crystal  symmetry  case  theory  result  experiment
RbMn2HTe2  P4/mmm, tetragonal  -  r²SCAN+rVV10  density 5.13 g/cm³; cohesive energy 3.18 eV/atom  -
ordered Na0.5Li0.5SrF3  P21/c, monoclinic  -  DFT (r2SCAN)  density 4.02 g/cm³; cohesive energy 4.87 eV/atom  -
RbMnF4  R-3, rhombohedral  -  DFT-PBE  density 3.36 g/cm³; cohesive energy 4.17 eV/atom  -
Li2SiF6  P321, trigonal  -  DFT (r2SCAN)  density 2.99 g/cm³; energy above competing phases -78 meV/atom; cohesive energy 4.84 eV/atom  density = 2.8 g/cm³ (hexagonal)
Cs2Fe2O3F2  R-3c, rhombohedral  -  DFT (r2SCAN)  density 3.66 g/cm³; cohesive energy 4.50 eV/atom  -
AgBiS2  P3m1  -  r²SCAN+D4  density 6.50 g/cm³  AgBiS2 (matildite, P-3m1): density = 6.9 g/cm³ (measured density)
VPt2Zn  I4/mmm, tetragonal  -  DFT (r2SCAN)  density 14.58 g/cm³; cohesive energy 4.98 eV/atom; states at Fermi level 0.61 per eV per atom  -
BaSe2  C2/c, monoclinic  -  DFT (r2SCAN)  density 4.84 g/cm³; energy above competing phases -5 meV/atom; cohesive energy 3.99 eV/atom  density = 4.94 g/cm³ (ThC2 type, X-ray diffraction)
BaPtBiF  P4/nmm, tetragonal  -  DFT (r2SCAN)  density 9.60 g/cm³; energy above competing phases 94 meV/atom; cohesive energy 4.63 eV/atom; states at Fermi level 0.38 per eV per atom  -
Na4NH2(NH2)  P1  -  DFT (r2SCAN)  density 1.61 g/cm³; cohesive energy 2.59 eV/atom  -
NbMnSb  F-43m, cubic  -  DFT-PBE  density 8.07 g/cm³; energy above competing phases 90 meV/atom; cohesive energy 4.64 eV/atom; states at Fermi level 0.42 per eV per atom  -
MnFe5O8  C2/m, monoclinic  -  r²SCAN+U  density 5.05 g/cm³; energy above competing phases 14 meV/atom  -
skutterudite CoSb3  -  -  DFT (r2SCAN)  density 7.59 g/cm³; energy above competing phases -74 meV/atom; cohesive energy 3.23 eV/atom  density = 7.64 g/cm³ (skutterudite, 298 K, X-ray density)
B2 LuZn  -  -  DFT (r2SCAN)  density 9.63 g/cm³; cohesive energy 3.28 eV/atom; states at Fermi level 0.63 per eV per atom  -
CsCrTiCl6  Imma, orthorhombic  -  DFT-PBE  density 2.81 g/cm³; cohesive energy 3.59 eV/atom; states at Fermi level 0.44 per eV per atom  -
LaFe2H7  P6/mmm, hexagonal  spin polarization neglected  DFT (r2SCAN)  density 5.60 g/cm³; cohesive energy 2.98 eV/atom; states at Fermi level 0.587 per eV per atom  -
Cr2Se2Br  Pnma, orthorhombic  -  DFT (r2SCAN)  density 5.10 g/cm³; energy above competing phases 49 meV/atom; cohesive energy 3.51 eV/atom  -
RbAu  Fm-3m  -  DFT (r2SCAN)  density 5.57 g/cm³; cohesive energy 2.33 eV/atom  RbAu (CsCl type, Pm-3m): density = 6.78 g/cm³
rock-salt NpN  -  -  DFT (r2SCAN)  density 13.63 g/cm³; cohesive energy 6.13 eV/atom  density = 14.191 g/cm³ (X-ray density)
V4CN3  Pm-3m, cubic  -  DFT (r2SCAN)  density 6.00 g/cm³; energy above competing phases 131 meV/atom; cohesive energy 6.12 eV/atom; states at Fermi level 0.59 per eV per atom  -
Ba2TaMoO6  P63/mmc, hexagonal  -  DFT (r2SCAN)  density 7.68 g/cm³; cohesive energy 6.44 eV/atom  -
CuZn2InSe4  I-42m  -  r²SCAN+rVV10  density 5.57 g/cm³; energy above competing phases 5 meV/atom; cohesive energy 3.30 eV/atom  -
CsSbB2O6  Cc, monoclinic  -  r²SCAN+rVV10  density 4.65 g/cm³; energy above competing phases 12 meV/atom; cohesive energy 5.57 eV/atom  -
Cs4CoO2Te  I41/amd  -  DFT (r2SCAN)  density 3.55 g/cm³; cohesive energy 3.18 eV/atom  -